First-principles data

compound & space group & case & method & remark & WF [eV] \\
\hline
SbSe$_2$ & - & neutral vacancy on the selenium sublattice (V$_{\mathrm{Se}}$) in a sheet, 48-atom simulation cell & HISS & doubtful: this k-mesh is coarse for a metal & 5.54 \\
orthorhombic Re$_3$Ru & Imm2 & (100) surface, thickness t = 5.5 Å & r2SCAN & - & 4.73 \\
rhombohedral Hf$_6$InN & R-3 & (11-20) surface, thickness t = 4.2 Å & optB88-vdW & - & 3.71 \\
MgPd2Sb & Fm-3m & (110) surface, 9.1 Å film & r2SCAN+SOC & - & 4.28 \\